DFT results

PbFCl-type EuBrF / r2SCAN / density 6.45 g/cm³ / energy above competing phases -59 meV/atom / cohesive energy 4.75 eV/atom
Mo1 Na3 Se3 [R-3, #148] / r2SCAN / density 3.47 g/cm³ / energy above competing phases 81 meV/atom / cohesive energy 3.33 eV/atom
Cr1 Fe1 Rb2 S4 [Fddd, #70] / r2SCAN / density 3.09 g/cm³ / energy above competing phases 6 meV/atom / cohesive energy 3.81 eV/atom
Co2 In1 Y6 [Immm, #71] / r2SCAN / density 5.47 g/cm³ / energy above competing phases 5 meV/atom / cohesive energy 4.29 eV/atom / states at Fermi level 0.67 per eV per atom